* Ba2CaAs2 (space group Cmc21): MS1 (remark: doubtful: it includes the strain energy of another functional's geometry) enthalpy of formation -1.23 eV atom⁻¹
* PdCN2 (space group P63/mmc): SevenNet-l3i5 (machine-learned potential) enthalpy of formation 0.40 eV atom⁻¹